First-principles data

| crystal | space group | case | theory | ionization energy [eV] |
|---|---|---|---|---|
| magnesium scandium aluminum oxide (MgScAlO4) | R3m, rhombohedral | (11-20) slab, 8.1 Å film | optB88-vdW | 5.78 |